DFT results

Zr-doped α-Ga2O3 (space group R-3c), 1.56% Zr on the Ga sublattice, 6.5×10²⁰ cm⁻³ (neutral dopants arranged periodically, fixed undoped r2SCAN cell, without spin-orbit interaction) was studied in r2SCAN (remark: not checked against measurements), where its center of the conduction-band Zr d level relative to the valence band edge equals 5.42 eV, its lowest energy of the zirconium d level in the conduction band, referenced to the top of the valence band equals 5.35 eV, its upper edge of the zirconium d resonance in the conduction band with respect to the valence-band maximum equals 5.59 eV, its fractional occupation of the Zr d level in the conduction band equals 0.0 % and its projection of the conduction-band Zr d level onto the Zr atom equals 68 %. crystalline InGaZnO4 (R3m) containing 4.9×10²⁰ cm⁻³ of substitutional Zr on 4% of the In positions (Ga/Zn layer-ordered crystal, periodic neutral dopants, pristine r2SCAN cell, no SOC) was studied in LAK on r2SCAN geometries (remark: not checked against measurements), where its center of the conduction-band Zr d level relative to the valence band edge equals 4.55 eV, its lowest energy of the zirconium d level in the conduction band, referenced to the top of the valence band equals 4.25 eV, its upper edge of the zirconium d resonance in the conduction band with respect to the valence-band maximum equals 5.02 eV, its fractional occupation of the Zr d level in the conduction band equals 0.0 % and its projection of the conduction-band Zr d level onto the Zr atom equals 55 %.